DFT results

Crystal, Space group, System, Functional, Remark, Result
Zr5CdPb3, P63/mcm, r2SCAN-relaxed structure, LAK, -, Sharvin conductance per unit area through the (0001) plane 0.486 ×10¹⁵ S/m²; Sharvin conductance per unit area through the (10-10) plane 0.196 ×10¹⁵ S/m²; Sharvin conductance per unit area through the (11-20) plane 0.199 ×10¹⁵ S/m²; Sharvin conductance per unit area through the (10-11) plane 0.415 ×10¹⁵ S/m²
binding of neutral C6H5NO2 to [Ti(OH)4(H2O)2] in water yielding [Ti(C6H4NO2)(OH)3(H2O)] and 2 H2O, -, "ligand, in any protonation state: picolinate", ωB97M-V/SMD//B3LYP-D4 with no outer waters, "not checked against measurements, and ωB97M-V/SMD's mean absolute error on binding constants is 8.1 log units", log10 equilibrium constant (25 °C) 10.4; standard molar Gibbs energy of reaction at 25 °C -59.3 kJ mol⁻¹
In-Zn-O in the amorphous phase (In:Zn at. ratio 2:1), -, "O atom (neighbours Zn at 2.00 Å (which has 4 O), In at 2.08 Å (4 O), In at 2.17 Å (5 O), In at 2.31 Å (6 O); 2.79 Å from the defect) at an O vacancy (charge +1; the missing O was bonded to 3 In; nearest metals In at 1.9 Å, In at 2.1 Å, In at 2.2 Å, Zn at 3.5 Å and Zn at 3.6 Å)", HSE06 on r2SCAN geometries, not checked against measurements; a learned potential made the glass; the structure isn't a minimum in HSE06; it may ionize in a larger cell; this form is never the stable one in HSE06, isotropic hyperfine interaction constant of the ¹⁷O nucleus -55.3 MHz; principal ¹⁷O hyperfine coupling constant of smallest magnitude -46.1 MHz; ¹⁷O hyperfine tensor eigenvalue of second-largest magnitude -46.5 MHz; principal value of A(¹⁷O) with the largest magnitude -73.4 MHz
"Sc(C2H4)Cl2(a) → ScCl2(a) + C2H4(a), Al3Sc(111), Al/Sc termination", -, -, harmonic transition-state theory on RPBE//rev-vdW-DF2, -, "200 °C forward rate constant, log10(k/s⁻¹) 11.4; 300 °C forward rate constant, log10(k/s⁻¹) 12.0; 400 °C forward rate constant, log10(k/s⁻¹) 12.3; log10 of the reverse rate constant in s⁻¹ at 300 °C, per site at unit coverages 11.4"
Si(111):H (1 H per top Si), -, "etch step (*Si)3Si• + FNO(g) → (*Si)3SiF + NO(g) (the dangling bond taking F from FNO), in-plane cell area of 1.15 nm²", r2SCAN+rVV10, -, "change in zero-point energy upon adsorption, before reaction 0.03 eV"
amorphous InGaZnO4 (cooled at 270 K/ps), -, "O atom (bonded to 1 In, 1 Ga and 2 Zn; to 2 In and 1 Ga without the defect; 3.25 Å from the defect) at interstitial H (charge -1; as a hydroxyl; nearest metals Zn at 2.4 Å, Ga at 2.4 Å, Ga at 2.8 Å, Ga at 3.4 Å and Ga at 3.6 Å)", LAK on r2SCAN geometries, "such values missed their lab check; a learned potential made the glass; metals trap two of the electrons, and in HSE06 such forms are almost never as stable as charge +1; includes a lasting rearrangement of the glass; the sign means little, as η is near 1", ¹⁷O quadrupole coupling constant (C_Q) -3.85 MHz
hydroxylated monoclinic HfO2 (-111) facet with 2.3 terminal OH and 2.3 μ-OH groups per nm², -, "surface O atom (bonded to 3 Hf, and to Hf of the adsorbate; 1.3 Å below the adsorbate-free surface's top heavy atom) beside reacted HfI4 (split into HfI3 (on Hf and O) and I (on Hf)), at a coverage of 0.76/nm²", r2SCAN on r2SCAN+rVV10 geometries, other products may be lower, "ground-state partial charge on O from Bader analysis -1.33 e; Q_Bader of O (final state, incl. core-hole charge) -0.82 e"
gas-phase dissociative electron attachment e⁻ + NMe3 → CH2NMe2⁻ + H, -, parent molecule: trimethylamine, B2GP-PLYP-D3(BJ)//ωB97X-D3(BJ), not checked against measurements, 0 K thermochemical limit for the reaction 4.17 eV